Computed values

crystal, symmetry, functional, result
trigonal Mo₄V₂W₃, P-3m1, DFT-r2SCAN, nearest neighbours (W–Mo) 2.69 Å; nearest neighbours (V–Mo) 2.70 Å
Sn5O6, P21/c, r2SCAN+rVV10, mean Bader charge (Sn) 1.59 e; mean Bader charge (O) -1.32 e